First-principles data

With r2SCAN meta-GGA, we obtain for the L12 Al3Sc (111) surface in Pm-3m (14.1 Å thick film) an average DOS within approximately ±0.2 eV of the Fermi level of 0.371 states/eV per atom.
Calculations on MnEuO2 in R-3m with DFT (PBE) (remark: not the ground state; doubtful) yield an average DOS within approximately ±0.2 eV of the Fermi level of 0.903 states/eV per atom and a spin polarization around the Fermi energy of 63.88 %.
Calculations on the (001) surface of rock-salt InAs in Fm-3m (11.3 Å film) with DFT (PBEsol) yield an average DOS within approximately ±0.2 eV of the Fermi level of 0.497 states/eV per atom.
Calculations on the L12 Cu3Pd (111) surface (4.3 Å thick film) with DFT (PBE) yield an average DOS within approximately ±0.2 eV of the Fermi level of 0.445 states/eV per atom.
With PBE+D3(BJ), we obtain for Na2Zn in I4/mcm an average DOS within approximately ±0.2 eV of the Fermi level of 0.430 states/eV per atom.
Calculations on a (001) film of TaB (slab thickness of about 8 Å) with r2SCAN meta-GGA yield an average DOS within approximately ±0.2 eV of the Fermi level of 0.218 states/eV per atom.
Calculations on WTa2S6 in Cm with DFT (PBEsol) yield an average DOS within approximately ±0.2 eV of the Fermi level of 0.525 states/eV per atom.
With DFT (PBEsol), we obtain for the fcc Cu (110) surface (6.3 Å thick film) an average DOS within approximately ±0.2 eV of the Fermi level of 0.280 states/eV per atom.
With DFT (PBE), we obtain for the FeB-type PtY (010) surface (9.0 Å thick film) an average DOS within approximately ±0.2 eV of the Fermi level of 0.598 states/eV per atom.
With DFT-LDA, we obtain for the (0001) surface of C40 NbSi2 in P6222 (4.4 Å film) an average DOS within approximately ±0.2 eV of the Fermi level of 0.703 states/eV per atom.
Calculations on the (110) surface of Li2AuGa in F-43m (10.9 Å film) with DFT-LDA yield an average DOS within approximately ±0.2 eV of the Fermi level of 0.354 states/eV per atom.
With DFT (PBE), we obtain for the (010) surface of TiNbGe2 in Cmmm (4.7 Å film) an average DOS within approximately ±0.2 eV of the Fermi level of 0.675 states/eV per atom.
Calculations on the (010) surface of LiSr2Ge3 in Pnnm (5.9 Å film) with DFT (PBEsol) yield an average DOS within approximately ±0.2 eV of the Fermi level of 0.185 states/eV per atom.
With r2SCAN meta-GGA, we obtain for the Nb (110) surface in Im-3m (4.7 Å thick film) an average DOS within approximately ±0.2 eV of the Fermi level of 1.282 states/eV per atom.
With DFT (PBEsol), we obtain for the FeZnTe2 (11-20) surface in P-3m1 (6.3 Å thick film) (remark: doubtful) an average DOS within approximately ±0.2 eV of the Fermi level of 0.846 states/eV per atom.
With DFT-LDA, we obtain for the TiS (11-20) surface in P-6m2 (6.4 Å thick film) an average DOS within approximately ±0.2 eV of the Fermi level of 0.980 states/eV per atom.